crystal & symmetry & system & method & remark & computed band gap [eV] \\
\hline
CsTaO3 & Pm-3m & - & r²SCAN0 & - & 4.06 \\
Hg$_{3}$S$_{2}$Te & No. 8 & - & HSE06 & - & 0.00 \\
Hf$_{2}$ZrTiO$_{8}$ (hafnium zirconium titanium oxide) & No. 111 & biaxially strained by -0.5% in the (001) plane & r2SCAN & - & 3.83 \\
C$_{24}$H$_{20}$Si & No. 114 & biaxially strained by -0.5% in the (110) plane & HSE06+D3 & - & 5.04 \\
Ta-Co-Ag compound Ta$_{4}$Co$_{7}$Ag & No. 166 & ε_[1$\bar{1}$00] = -1%, uniaxial & HSEsol & - & 0.00 \\
PdSnBiSb (palladium tin bismuth antimonide) & No. 6 & keeping the NiSnBiSb lattice & PBEsol & - & 0.00 \\
C18H12P4 & P-1 & at 3 GPa & r²SCAN0 & doubtful & 1.42 \\
CSe$_{2}$ & No. 136 & - & B3LYP & - & 3.69 \\
Li$_{2}$MgCdSb$_{2}$ (lithium magnesium cadmium antimonide) & No. 115 & - & LDA & - & 0.81 \\
Co-Pd-Ni compound CoPd$_{3}$Ni$_{4}$ & No. 139 & - & HISS & - & 0.00 \\
Au-In-Ga compound Au$_{2}$InGa$_{2}$ & No. 194 & - & rev-vdW-DF2 & - & 0.00 \\
Sc$_{6}$RuTe$_{2}$ (scandium ruthenium telluride) & No. 189 & - & OFR2 & - & 0.00 \\